DFT results

1. monoclinic ZrO₂(1̄11), hydroxylated (4.5 bridging OH per nm²), bis(ethylbenzene)molybdenum adsorbed, 1.33 nm² surface unit cell, gas-phase pressure of 10 Pa: transition-state theory on rev-vdW-DF2//r2SCAN+rVV10 (remark: not checked against measurements) log10 of the equilibrium fractional coverage by the intact molecule, ignoring reactions (250 °C) -6.8
2. clean Cu(111), bis(ethylcyclopentadienyl)ruthenium adsorbed on a full inhibitor layer of acetylacetone (enol) (bound by Hacac → C5H7O2* + ½ H2; 2.7 per nm²), less one molecule per cell,, 1.48 nm² surface unit cell, gas-phase pressure of 10 Pa: transition-state theory on r2SCAN+rVV10 (remark: not checked against measurements; the inhibitors move aside, over an unknown barrier; with estimated vibrations) log10 of the equilibrium fractional coverage by the intact molecule, ignoring reactions (250 °C) -5.2
3. clean W(110), H2 adsorbed on a full inhibitor layer of 3-hexyne (bound by hexyne → C6H9* + ½ H2; 3.4 per nm²), 1.48 nm² surface unit cell, gas-phase pressure of 10 Pa: transition-state theory on optB88-vdW//r2SCAN+rVV10 (remark: r2SCAN+rVV10 missed its lab check on layers' densities and losses) log10 of the equilibrium fractional coverage by the intact molecule, ignoring reactions (250 °C) -8.2
4. H/Co(0001) (θ = 1 ML, fcc hollows), aniline adsorbed, 0.84 nm² surface unit cell, gas-phase pressure of 10 Pa: transition-state theory on rev-vdW-DF2//r2SCAN+rVV10 (remark: not checked against measurements) log10 of the equilibrium fractional coverage by the intact molecule, ignoring reactions (250 °C) -7.2
5. methylated a-SiO₂ representing SiOCH, with surface densities of 2.8 nm⁻² for Si-CH₃ and 1.4 nm⁻² for OH, (2,4-dimethylpentadienyl)(ethylcyclopentadienyl)ruthenium adsorbed on a full inhibitor layer of acetic acid (bound by AcOH + OH* → C2H3O2* + H2O; 0.7 per nm²), 1.45 nm² surface unit cell, gas-phase pressure of 10 Pa: transition-state theory on HSE06-D3(BJ)//r2SCAN+rVV10 (remark: not checked against measurements; one patch of a glass that a learned potential made; the slab may have a lower form; with estimated vibrations) log10 of the equilibrium fractional coverage by the intact molecule, ignoring reactions (250 °C) -8.3
6. a-HfO₂ (6.7 OH/nm²), (cyclopentadienyl)tris(dimethylamido)hafnium adsorbed on a full inhibitor layer of trimethoxy(propyl)silane (bound by Si(nPr)(OMe)3 + H* → SiC5H13O2* + CH4O; 2.5 per nm²), 1.19 nm² surface unit cell, gas-phase pressure of 10 Pa: transition-state theory on rev-vdW-DF2//r2SCAN+rVV10 (remark: not checked against measurements; one patch of a glass that a learned potential made; with estimated vibrations) log10 of the equilibrium fractional coverage by the intact molecule, ignoring reactions (250 °C) -10.2
7. hydroxylated wurtzite ZnO(0001), with 5.6 bridging OH per nm², butanethiol adsorbed, 1.08 nm² cell, gas at 10 Pa: transition-state theory on r2SCAN+rVV10 (remark: not checked against measurements; includes a rearrangement of the surface; the polar slab has an unscreened field) log10 of the equilibrium fractional coverage by the intact molecule, ignoring reactions (250 °C) -4.7
8. non-crystalline Si₃N₄ with 4.3 surface NH₂ and 4.3 surface NH per square nanometer, tetrakis(dimethylamido)hafnium adsorbed on a full inhibitor layer of benzotriazole (bound by benzotriazole + NH2* → C6H4N3* + NH3; 3.4 per nm²), less one molecule per cell,, 1.16 nm² surface unit cell, gas-phase pressure of 10 Pa: transition-state theory on optB88-vdW//r2SCAN+rVV10 (remark: not checked against measurements; one patch of a glass that a learned potential made; the slab has a lower form; with estimated vibrations) log10 of the equilibrium fractional coverage by the intact molecule, ignoring reactions (250 °C) -2.8
9. a-Al₂O₃ (7.2 OH/nm²), trimethylgallium adsorbed, 1.11 nm² surface unit cell, gas-phase pressure of 10 Pa: transition-state theory on ωB97M-V//r2SCAN+rVV10 (remark: not checked against measurements; includes a surface proton's move; one patch of a glass that a learned potential made; the slab has a lower form) log10 of the equilibrium fractional coverage by the intact molecule, ignoring reactions (250 °C) -2.4
10. a-InGaZnO₄ (6.9 OH/nm²), tetrakis(dimethylamido)hafnium adsorbed on a full inhibitor layer of aniline (bound by aniline + OH* → C6H6N* + H2O; 4.3 per nm²), less one molecule per cell,, 1.16 nm² surface unit cell, gas-phase pressure of 10 Pa: transition-state theory on HSE06-D3(BJ)//r2SCAN+rVV10 (remark: not checked against measurements; one patch of a glass that a learned potential made; the slab has a lower form; with estimated vibrations) log10 of the equilibrium fractional coverage by the intact molecule, ignoring reactions (250 °C) -6.7
11. bare Ru(0001), (cyclopentadienyl)trimethoxohafnium adsorbed on a full inhibitor layer of acetic acid (bound by AcOH → C2H3O2* + ½ H2; 7.6 per nm²), less one molecule per cell,, 1.57 nm² cell, gas at 10 Pa: transition-state theory on r2SCAN+rVV10 (remark: not checked against measurements; with estimated vibrations) log10 of the equilibrium fractional coverage by the intact molecule, ignoring reactions (250 °C) -6.9
12. dimerized Si(100)-(2×1) surface saturated with one H atom per dimer atom, (1-ethyl-1,4-cyclohexadiene)(ethylbenzene)ruthenium adsorbed, 1.18 nm² surface unit cell, gas-phase pressure of 10 Pa: transition-state theory on HSE06-D3(BJ)//r2SCAN+rVV10 (remark: not checked against measurements) log10 of the equilibrium fractional coverage by the intact molecule, ignoring reactions (250 °C) -7.7
13. bare TiN(100), MoO2Cl2 adsorbed on a full inhibitor layer of pyridine (bound by pyridine → C5H4N* + ½ H2; 4.5 per nm²), less one molecule per cell,, 1.78 nm² cell, gas at 10 Pa: transition-state theory on optB88-vdW//r2SCAN+rVV10 (remark: not checked against measurements; the adsorbed precursor is ionized, so this holds only at about one per cell; with estimated vibrations) log10 of the equilibrium fractional coverage by the intact molecule, ignoring reactions (400 °C) -4.1
14. (0001) surface of wurtzite CoO bearing 5.7 bridging OH groups per square nanometre, representing cobalt native oxide, tetrakis(dimethylamido)hafnium adsorbed on a full inhibitor layer of aniline (bound by aniline + OH* → C6H6N* + H2O; 3.6 per nm²), 1.40 nm² surface unit cell, gas-phase pressure of 10 Pa: transition-state theory on r2SCAN+rVV10 (remark: not checked against measurements; with estimated vibrations) log10 of the equilibrium fractional coverage by the intact molecule, ignoring reactions (250 °C) -8.3
15. a-Ta₂O₅ (4.7 OH/nm²), MoCl5 adsorbed on a full inhibitor layer of acetic acid (bound by AcOH + OH* → C2H3O2* + H2O; 3.9 per nm²), 1.27 nm² surface unit cell, gas-phase pressure of 10 Pa: transition-state theory on optB88-vdW//r2SCAN+rVV10 (remark: not checked against measurements; one patch of a glass that a learned potential made; the slab has a lower form; with estimated vibrations) log10 of the equilibrium fractional coverage by the intact molecule, ignoring reactions (400 °C) -2.6
16. clean Mo(110), TaCl5 adsorbed, 1.12 nm² surface unit cell, gas-phase pressure of 10 Pa: transition-state theory on rev-vdW-DF2//r2SCAN+rVV10 (remark: this method missed its lab check on desorption) log10 of the equilibrium fractional coverage by the intact molecule, ignoring reactions (250 °C) 0.0